Calculated properties

We ran hybrid DFT (HSE06) on a Si dangling bond (backed by three Si) with added NH2 near the interface of HfO2 on Si(001) (0.6 Å below the upper HfO2/Si(001) interface (interface 1), in the Si) (remark: one site in one model; the site was built around H, so may be tight; a lower structure may be missing; the passivant also bonds to other atoms; not checked against measurements) and found that its passivation reaction energy (negative if exothermic) exchanging atoms with N2 molecules and H2 molecules (Fermi level at mid-gap of Si) is -1.70 eV and its passivation reaction energy ΔEr (products minus reactants, NH3 source, 1/2 H2 by-product, EF at mid-gap of Si) is -0.58 eV.
We ran DFT (r2SCAN) on an O vacancy decorated with NH near the interface of amorphous Al2O3 on amorphous InGaZnO4 (0.6 Å from interface 1 on the amorphous Al2O3 side) (remark: one site in one model; a lower structure may be missing; the passivant doesn't stay bonded at the defect; not checked against measurements) and found that its defect passivation energy versus isolated N2 and H2 molecules, negative if exothermic, EF at mid-gap of amorphous InGaZnO4 is 1.75 eV and its passivation reaction energy using NH3 as the source and giving off H2 (negative for exothermic), with EF at mid-gap of amorphous InGaZnO4 is 2.74 eV.
We ran HISS on the NH-decorated oxygen vacancy close to the a-SiO2/a-InGaZnO4 interface in model 2 (2.3 Å from interface 1 on the amorphous InGaZnO4 side) (remark: one site in one model; the defect moves or rebonds away from this site; an unsure charge correction; a lower structure may be missing; the passivant doesn't stay bonded at the defect; includes a wider rearrangement of the stack; not checked against measurements) and found that its defect passivation energy versus isolated N2 and H2 molecules, negative if exothermic, EF at mid-gap of amorphous InGaZnO4 is 1.55 eV and its passivation reaction energy using NH3 as the source and giving off H2 (negative for exothermic), with EF at mid-gap of amorphous InGaZnO4 is 2.77 eV.
We ran hybrid DFT (HSE06) on an O vacancy decorated with NH near the interface of amorphous HfO2 on amorphous In2O3 (1.3 Å from interface 1 on the amorphous In2O3 side) (remark: one site in one model; a nearby site is lower; a lower state of another sort isn't counted; a lower structure may be missing; the passivant doesn't stay bonded at the defect; includes a wider rearrangement of the stack; not checked against measurements) and found that its defect passivation energy versus isolated N2 and H2 molecules, negative if exothermic, EF at mid-gap of amorphous In2O3 is 0.18 eV and its passivation reaction energy using NH3 as the source and giving off H2 (negative for exothermic), with EF at mid-gap of amorphous In2O3 is 1.30 eV.
We ran HISS on a Si dangling bond (backed by two Ge and one Si) with added NH2 near the interface of HfO2/SiO2 on Si0.75Ge0.25(001) strained to Si (d = 0.6 Å from interface 4 into Si0.75Ge0.25, lower Si0.75Ge0.25(001)/SiO2 interface) (remark: one site in one model; the site was built around H, so may be tight; a lower structure may be missing; the passivant also bonds to other atoms; not checked against measurements) and found that its passivation reaction energy (negative if exothermic) exchanging atoms with N2 molecules and H2 molecules (Fermi level at mid-gap of Si0.75Ge0.25) is -1.89 eV and its passivation reaction energy (negative if exothermic) from NH3, releasing 1/2 H2 (Fermi level at mid-gap of Si0.75Ge0.25) is -0.67 eV.
We ran hybrid DFT (HSE06) on an O vacancy decorated with NH near the interface of amorphous Al2O3 on amorphous InGa3Zn2O8 (0.3 Å from interface 1 on the amorphous InGa3Zn2O8 side) (remark: one site in one model; includes a wider rearrangement of the stack; a lower structure may be missing; not checked against measurements) and found that its defect passivation energy versus isolated N2 and H2 molecules, negative if exothermic, EF at mid-gap of amorphous InGa3Zn2O8 is 2.05 eV and its passivation reaction energy using NH3 as the source and giving off H2 (negative for exothermic), with EF at mid-gap of amorphous InGa3Zn2O8 is 3.16 eV.
When a regular Si-Si bond with added NH near the interface of SiO2 on Si(001) (model 2) (depth in Si = 1.9 Å, relative to interface 1) is calculated with DFT (r2SCAN) (remark: one site in one model; a lower structure may be missing; not checked against measurements), the passivation reaction energy (negative if exothermic) exchanging atoms with N2 molecules and H2 molecules (Fermi level at mid-gap of Si) is -1.92 eV and the passivation reaction energy (negative if exothermic) from NH3, releasing H2 (Fermi level at mid-gap of Si) is -0.93 eV.
When a Si dangling bond (backed by two N and one O) with added NH2 near the interface of Si4O5N2 on Si(001) (1.9 Å into the amorphous Si4O5N2 from interface 1) is calculated with DFT (r2SCAN) (remark: one site in one model; the site was built around H, so may be tight; a lower structure may be missing; not checked against measurements), the passivation reaction energy (negative if exothermic) exchanging atoms with N2 molecules and H2 molecules (Fermi level at mid-gap of Si) is -2.81 eV and the passivation reaction energy ΔEr (products minus reactants, NH3 source, 1/2 H2 by-product, EF at mid-gap of Si) is -1.82 eV.